Simulation summary

Pt4RuIrNi2Si8 in Cm
functional: DFT-PBEsol
mean interatomic distance between iridium and its 10 nearest neighbouring atoms: 2.594 Å
mean interatomic distance between ruthenium and its 10 nearest neighbouring atoms: 2.579 Å